At the PET-OMAD-S (machine-learned potential) level, tetragonal La2AsPO8 (I-4) (ε_[100] = -1%, uniaxial) (remark: doubtful: the cells may differ in a second way, such as a distortion that only some of them made, so their differences needn't come from the stated change) shows an energy relative to the unstrained cell of -2.021 meV/atom and a uniaxial stress, positive in tension of -1.951 GPa.
According to Tersoff (force field), trigonal GeSi5 (P-3m1) (ε_[0001] = -2%, uniaxial) has an energy relative to the unstrained cell of 4.255 meV/atom and a uniaxial stress, positive in tension of -3.327 GPa.
At the r²SCAN level, cubic Au12Zn3Cu (Im-3m) ((001) biaxial strain, ε = +1.2%) shows an energy relative to the unstrained cell of 1.509 meV/atom and a mean in-plane stress, positive in tension of 0.844 GPa.
At the SCAN level, tetragonal Ba3In2O6 (I4/mmm) ((001) biaxial strain, ε = -1.6%) shows an energy relative to the unstrained cell of 7.255 meV/atom and a mean in-plane stress, positive in tension of -3.855 GPa.
At the CHGNet 0.3.0 (machine-learned potential) level, tetragonal ordered Co3Al0.5Ga0.5 (P4/mmm) ((110) biaxial strain, ε = -0.75%) (remark: doubtful: it relaxed to a cell whose proportions differ from the given one's by over 8%) shows an energy relative to the unstrained cell of 1.148 meV/atom and a mean in-plane stress, positive in tension of -2.177 GPa.
According to GGA-PBEsol, rhombohedral Be3CdHg3S7 (R3m) (ε_[0001] = +1%, uniaxial) has an energy relative to the unstrained cell of 0.750 meV/atom and a uniaxial stress, positive in tension of 1.228 GPa.
At the rev-vdW-DF2 level, monoclinic Ti2Sn3S5Se5 (Cm) ((001) biaxial strain, ε = +3%) shows an energy relative to the unstrained cell of 15.12 meV/atom and a mean in-plane stress, positive in tension of 3.374 GPa.
According to r²SCAN, cubic Sr2AlNbO6 (Fm-3m) ((001) biaxial strain, ε = -3%) has an energy relative to the unstrained cell of 25.84 meV/atom and a mean in-plane stress, positive in tension of -12.40 GPa.
According to r²SCAN, tetragonal LaRhPdSbAs (P4/nmm) ((001) biaxial strain, ε = -1.5%) has an energy relative to the unstrained cell of 5.594 meV/atom and a mean in-plane stress, positive in tension of -2.766 GPa.
At the r²SCAN level, orthorhombic Ag2Te3 (Fdd2) (strained +3.6% in shear between [001] and [100]) shows an energy relative to the unstrained cell of 2.284 meV/atom and a shear stress of 0.645 GPa.
At the GFN1-xTB (tight binding) level, TiRh7 (Fm-3m) (+2% biaxial strain in the (110) plane, other dimensions held) shows an energy relative to the unstrained cell of 15.51 meV/atom and a mean in-plane stress, positive in tension of 7.650 GPa.
At the SevenNet-0 (machine-learned potential) level, tetragonal Nb5W4Co (P4/mmm) ((100) biaxial strain, ε = -3%) (remark: not the ground state) shows an energy relative to the unstrained cell of 16.69 meV/atom and a mean in-plane stress, positive in tension of -4.991 GPa.
According to GFN1-xTB (tight binding), orthorhombic InGa5P6 (Pmm2) (strained +0.75% in shear between [100] and [010]) has an energy relative to the unstrained cell of 0.106 meV/atom and a shear stress of 0.193 GPa.
At the GGA-PBEsol level, rhombohedral SrPdBr6 (R-3) (ε_[1-100] = +1%, uniaxial) shows an energy relative to the unstrained cell of 0.107 meV/atom and a uniaxial stress, positive in tension of 0.148 GPa.
At the vdW-DF-C09 level, CuHg2InS4 (Cm) (-3.6% biaxial strain in the (100) plane) shows an energy relative to the unstrained cell of 17.51 meV/atom and a mean in-plane stress, positive in tension of -3.523 GPa.
At the r²SCAN level, Ba2Au4Zn3Ga (P-4m2) (+3% biaxial strain in the (001) plane) (remark: doubtful) shows an energy relative to the unstrained cell of 7.539 meV/atom.